Computed values

A vacancy of O next to a vacancy of Zn in wurtzite ZnO (P63mc) (charge +1, spin 1/2, about C1 symmetry, nucleus: Zn with 4 O at 1.93 to 1.99 Å, 1.99 Å from the atom with the most spin) was studied in DD-PBE0 on HSE06 geometries, where its quadrupole coupling eQVzz/h of ⁶⁷Zn equals 15.2 MHz and its net spin on the atom (in its Voronoi cell) equals 0.007 electrons. The complex formed by an In vacancy and Si substituting for Ga in InGaZnO<sub>4</sub> (P2/m) (Ga and Zn ordered in rows, charge -1, spin 1/2, on the In site with 6 O at a mean 2.19 Å, about C1 symmetry, nucleus: Zn with 5 O at 1.96 to 2.18 Å, 2.02 Å from the atom with the most spin) was studied in HSE06, where its quadrupole coupling eQVzz/h of ⁶⁷Zn equals 7.03 MHz, its field-gradient asymmetry η equals 0.44, its net spin on the atom (in its Voronoi cell) equals 0.006 electrons, its net s spin on the atom (in its PAW sphere) equals -0.005 electrons, its net p spin on the atom (in its PAW sphere) equals -0.004 electrons and its net d spin on the atom (in its PAW sphere) equals 0.014 electrons.